First-principles data

* 2H-MoS$_2$, (O$_{S}$ + F$_{S}$) complex, 2H polytype, at the measured lattice, charge 0, Cs symmetry, atom: the defect's O, with 3 Mo and 1 F as neighbours: r²SCAN on-site force constant along the stiffest axis (all other atoms fixed) 14.5 eV/Å², on-site IFC (intermediate axis, other atoms fixed) 14.0 eV/Å², smallest eigenvalue of the on-site force-constant matrix with all other atoms held fixed 13.8 eV/Å²
* 4H-SiC, (Cl$_{C}$ + As$_{Si}$) complex, 4H polytype, charge +2, Cs symmetry, atom: the defect's Cl, with 3 Si and 1 As as neighbours: HSE06 at r2SCAN's lattice highest single-atom vibrational wavenumber with all other atoms frozen 303 cm⁻¹
* tetragonal PbTiO$_3$, vanadium dopant on a Pb site: r²SCAN net atomic charge of V from Bader analysis, defect charge state +3 2.27 e, net atomic charge of V from Bader analysis, defect charge state +1 1.86 e, net atomic charge of V from Bader analysis, defect charge state 0 1.53 e
* pristine amorphous Al$_2$O$_3$, etch step *AlCl2 + HCl(g) → *AlCl2-Cl + H (on 1 O) (HCl splitting its H-Cl bond; once the site has reacted with 2 HCl), at a site with one Al that starts bonded to O at 1.84, O at 1.87, O at 1.90, Cl at 2.12 and Cl at 2.39 Å, 1.11 nm² cell: r2SCAN+rVV10 (remark: one patch of a glass that a learned potential made; so low a frequency is only rough) lower bound for the imaginary wavenumber at the transition state 61 cm⁻¹
* clean (2×2)-reconstructed InN(0001) with indium adatoms, reaction SiH2Cl2(g) → SiH2Cl* + Cl* (dissociative adsorption; SiH2Cl goes to the In adatom and Cl to the In rest atom) at an adatom and the nearest rest atom (bare In and bare In), 1.30 nm² surface cell: r2SCAN+rVV10 (remark: this method missed its lab check on barriers; a lower path may exist; its electronic state is in doubt; the path was followed in a higher electronic state) barrier for the reverse reaction 1.80 eV
* gas-phase dissociative ionization e⁻ + MnCp(CO)(N2) → Mn(CO)(N2)⁺ + Cp + 2 e⁻: r2SCAN-D4//ωB97X-D3(BJ) (remark: not checked against measurements; a ground state's spin is unsure) E$_{th}$ (thermochemical, 0 K) 10.33 eV
* zircon-type ZrSiO$_4$, point defect Vac$_{Si}$, charge 0, spin 1, about C1 symmetry, nucleus: O with 2 Zr at 1.97 Å, 2.44 Å from the atom with the most spin: DD-PBE0 on HSE06 geometries (remark: a lower, rearranged state exists; the state is in doubt) Fermi contact hyperfine coupling a$_{iso}$ of ¹⁷O -4.88 MHz, ¹⁷O anisotropic HFCC A$_{aniso}$ (A∥ = A$_{iso}$ + 2A_aniso) -3.23 MHz, nuclear quadrupole coupling constant of ¹⁷O -0.84 MHz, Voronoi spin population of the atom 0.037 electrons
* tetragonal SrTiO$_3$, point defect Au$_{Ti}$, spin-polarized, total moment 0 μB at charge state -1 and 1 μB at charge state -2: HISS (remark: one charge is never the lowest (negative U); depends on the cell's size; may include a distortion of the host itself; this method missed its lab check) (-/2-) defect level above the top of the valence band 2.95 eV, (-/2-) defect level below the bottom of the conduction band 1.11 eV